{"formula": "trigonal FeCo3Ga2", "sg": "P-3m1", "xc": "DFT (PBEsol)", "compression modulus [GPa]": 210}
{"formula": "orthorhombic Hf2ZrNi4Ge2Si2", "sg": "Imm2", "xc": "PET-OMat-S (machine-learned potential)", "compression modulus [GPa]": 160}
{"formula": "Mg2ScPd", "sg": "F-43m", "xc": "DFT (PBEsol)", "compression modulus [GPa]": 75}
{"formula": "orthorhombic TiTaNi2Si2", "sg": "Amm2", "xc": "PET-OMat-S (machine-learned potential)", "compression modulus [GPa]": 163}